DFT results

| Crystal | Space group | System | Functional | Remark | Result |
|---|---|---|---|---|---|
| Zn2Pt3Mg3 | Immm | +1.5% biaxial strain parallel to (001) | PBEsol | - | electronic DOS in a window of about ±0.2 eV centered on the Fermi energy 0.261 states/eV per atom; energy difference ΔE with respect to the unstrained lattice 2.999 meV/atom; direction-averaged in-plane stress σip (positive for tension) 2.178 GPa |
| Ga4HfZr | P6/mmm | - | rev-vdW-DF2 | - | electronic DOS in a window of about ±0.2 eV centered on the Fermi energy 0.179 states/eV per atom |
| PbSi8C | R3m | - | SCAN | doubtful | electronic DOS in a window of about ±0.2 eV centered on the Fermi energy 0.178 states/eV per atom |
| Ti4N | Cmce | same cell size and shape as Zr4N | PBEsol | - | electronic DOS in a window of about ±0.2 eV centered on the Fermi energy 0.877 states/eV per atom |
| CoFePI | - | atomically thin sheet, biaxially strained in plane by +2% | LDA | - | electronic DOS in a window of about ±0.2 eV centered on the Fermi energy 0.598 states/eV per atom |
| Al3Ru2Nb | P4/mmm | - | MS-PBEl | - | electronic DOS in a window of about ±0.2 eV centered on the Fermi energy 0.689 states/eV per atom |
| SnHf3Si | Cmmm | - | r2SCAN | doubtful | electronic DOS in a window of about ±0.2 eV centered on the Fermi energy 0.627 states/eV per atom |
| phi-In2Ag | - | +1.5% uniaxial deformation along [001], cell otherwise fixed | LDA | - | electronic DOS in a window of about ±0.2 eV centered on the Fermi energy 0.378 states/eV per atom |